First-principles data

compound  system  theory  remark  Eth (thermochemical, 0 K) [eV]
the gas-phase dissociative ionization e⁻ + AlH(SMe) → Al(SMe) + H⁺ + 2 e⁻  -  PBE0-D3(BJ)//ωB97X-D3(BJ)  not checked against measurements  15.47
gas-phase dissociative electron attachment e⁻ + Mo(iPrCp) → Mo⁻ + iPrCp  -  PBE0-D3(BJ)//ωB97X-D3(BJ)  not checked against measurements  1.79
appearance of O⁺ from gaseous CrOCl3 under electron impact (co-products: CrCl3 + 2 e⁻)  -  PBE0-D3(BJ)//ωB97X-D3(BJ)  not checked against measurements  17.48
gas-phase DI process e⁻ + Rh(CO)2 → 2e⁻ + Rh(CO)⁺ + CO  -  PBE0-D3(BJ)//ωB97X-D3(BJ)  not checked against measurements  9.45
dissociative ionization of gaseous Cd(OH) to Cd + OH⁺ + 2 e⁻ by electron impact  -  r2SCAN-D4//ωB97X-D3(BJ)  not checked against measurements  14.50
the gas-phase dissociative electron attachment e⁻ + HfCl3(SMe) → HfCl2(SMe) + Cl⁻  -  r2SCAN-D4//ωB97X-D3(BJ)  not checked against measurements  1.75
gas-phase ion-pair formation e⁻ + InMe2(O2CH) → InMe2⁺ + O2CH⁻ + e⁻  -  CCSD(T)//ωB97X-D3(BJ)  not checked against measurements  7.13
the gas-phase dissociative ionization e⁻ + LuMe → Lu + CH3⁺ + 2 e⁻  -  r2SCAN-D4//ωB97X-D3(BJ)  not checked against measurements; an atom's spin-orbit lowering may be too small  13.07
gas-phase dissociative ionization e⁻ + AlMe3(OH2) → AlMe3 + H2O⁺ + 2 e⁻  -  B2GP-PLYP-D3(BJ)//ωB97X-D3(BJ)  not checked against measurements  13.12
gas-phase dissociative ionization e⁻ + GaCp → Ga + Cp⁺ + 2 e⁻  -  PBE0-D3(BJ)//ωB97X-D3(BJ)  not checked against measurements  11.84
e + TeOF → F + TeO+ + 2e (dissociative ionization, gas phase)  -  PBE0-D3(BJ)//ωB97X-D3(BJ)  not checked against measurements  13.04
dissociative electron attachment to gas-phase C2HF5 yielding H⁻ and C2F5  parent molecule: pentafluoroethane  r2SCAN-D4//ωB97X-D3(BJ)  not checked against measurements  3.44
the gas-phase dissociative electron attachment e⁻ + AlCl2(OSiMe3) → AlCl(OSiMe3) + Cl⁻  -  ωB97M-V//ωB97X-D3(BJ)  not checked against measurements  1.53
dissociative attachment of a free electron to TeOF2 (gas phase, products TeOF⁻ and F)  -  CCSD(T)//ωB97X-D3(BJ)  not checked against measurements  2.23
PH3-loss channel in gas-phase electron ionization of SnH2(PH3) yielding 2 electrons and SnH2⁺ as loosely associated fragments  -  PBE0-D3(BJ)//ωB97X-D3(BJ)  not checked against measurements  8.47
gas-phase dissociative electron attachment e⁻ + As(vinyl)3 → As(vinyl)2⁻ + C2H3  -  ωB97M-V//ωB97X-D3(BJ)  not checked against measurements  1.60
the gas-phase dissociative electron attachment e⁻ + SiH2Cl → SiH2 + Cl⁻  -  r2SCAN-D4//ωB97X-D3(BJ)  not checked against measurements  0.47
the gas-phase dissociative ionization e⁻ + BMe2(NCO) → BMe(NCO) + CH3⁺ + 2 e⁻  -  r2SCAN-D4//ωB97X-D3(BJ)  not checked against measurements  14.16
electron-induced heterolytic cleavage GeFBr2 → GeBr2⁺ + F⁻ in the gas phase  -  r2SCAN-D4//ωB97X-D3(BJ)  not checked against measurements  9.65
gas-phase dissociative electron attachment e⁻ + AsH2(OtBu) → AsH2 + OtBu⁻  -  B2GP-PLYP-D3(BJ)//ωB97X-D3(BJ)  not checked against measurements  1.02
the gas-phase dissociative ionization e⁻ + WO(NMe2) → WO + NMe2⁺ + 2 e⁻  -  B2GP-PLYP-D3(BJ)//ωB97X-D3(BJ)  not checked against measurements; a ground state's spin is unsure; the ion is taken intact, though it has a lower isomer  12.40
gas-phase ion-pair formation e⁻ + CF3CH=CHF → CF3CCHF⁺ (rearranged) + H⁻ + e⁻  parent molecule: (E)-1,3,3,3-tetrafluoropropene  B2GP-PLYP-D3(BJ)//ωB97X-D3(BJ)  not checked against measurements  12.14
gas-phase dissociative ionization e⁻ + MoCl(NMe2) → Mo(NMe2)⁺ + Cl + 2 e⁻  -  ωB97M-V//ωB97X-D3(BJ)  not checked against measurements  10.73
gas-phase dissociative ionization e⁻ + WF5(SMe) → WF5⁺ + SMe + 2 e⁻  -  PBE0-D3(BJ)//ωB97X-D3(BJ)  not checked against measurements  11.34
dissociative electron attachment to gas-phase MoF2Cl yielding Cl⁻ and MoF2  -  r2SCAN-D4//ωB97X-D3(BJ)  not checked against measurements  0.64
gas-phase dissociative electron attachment e⁻ + TiCl3(OtBu) → TiCl3⁻ + OtBu  -  PBE0-D3(BJ)//ωB97X-D3(BJ)  not checked against measurements  2.06
gas-phase dissociative ionization e⁻ + EtC≡CEt → CH3CH2CCCH2 + CH3⁺ + 2 e⁻  parent molecule: 3-hexyne  B2GP-PLYP-D3(BJ)//ωB97X-D3(BJ)  this method's mean absolute error is over its lab check's limit  12.98
gas-phase dissociative ionization e⁻ + Hf(NMe2)(OMe) → Hf(OMe) + NMe2⁺ + 2 e⁻  -  r2SCAN-D4//ωB97X-D3(BJ)  not checked against measurements; a ground state's spin is unsure; the ion is taken intact, though it has a lower isomer  12.19
gas-phase ion-pair formation e⁻ + CF3COMe → CF3⁻ + CH3CO⁺ + e⁻  parent molecule: 1,1,1-trifluoroacetone  B2GP-PLYP-D3(BJ)//ωB97X-D3(BJ)  not checked against measurements  8.74
the gas-phase dissociative electron attachment e⁻ + SiH3(NMe2) → SiH3⁻ + NMe2  -  PBE0-D3(BJ)//ωB97X-D3(BJ)  not checked against measurements  2.28
the gas-phase dissociative ionization e⁻ + Ga(OH2) → Ga⁺ + H2O + 2 e⁻  -  CCSD(T)//ωB97X-D3(BJ)  not checked against measurements  6.13
gas-phase electron-impact dissociative ionization Sc(OH)2 + e⁻ → OH⁺ + Sc(OH) + 2e⁻  -  CCSD(T)//ωB97X-D3(BJ)  not checked against measurements  18.07